First-principles data

According to r2SCAN+rVV10, CePtBi (F4̄3m) (at 600 K) has a lattice component of thermal conductivity (κl) of 1.4 W/mK, an isotopically pure lattice thermal conductivity of 1.4 W/mK, a κL at 100 nm grain size of 1.1 W/mK, a phonon thermal diffusivity Dph of 0.88 mm²/s, a CV of 1.55 MJ/(m³ K) and a heat-capacity-weighted anharmonic linewidth (% of frequency) of 3.1.
At the DFT (r2SCAN) level, RuSi₄P₄ (P1) (at 600 K) shows a lattice component of thermal conductivity (κl) of 18 W/mK, an isotopically pure lattice thermal conductivity of 19 W/mK, a κL at 100 nm grain size of 9.7 W/mK, a phonon thermal diffusivity Dph of 7.9 mm²/s, a CV of 2.32 MJ/(m³ K) and a heat-capacity-weighted anharmonic linewidth (% of frequency) of 0.68.
At the r2SCAN+rVV10 level, α-SnO (P4/nmm) (at 300 K) (remark: Its ground state's k-mesh showed a gap that its calculated bands lack, so these runs had an insulator's smearing and k-points, and their numbers may be far off) shows a lattice contribution to the thermal conductivity parallel to a of 12 W/mK, a lattice thermal conductivity along [010] of 12 W/mK and a κ_lat (c axis) of 3.6 W/mK.
At the r2SCAN+rVV10 level, YAsTe (Pnma) (at 300 K) shows a lattice contribution to the thermal conductivity parallel to a of 5.3 W/mK, a lattice thermal conductivity along [010] of 7.2 W/mK and a κ_lat (c axis) of 4.2 W/mK.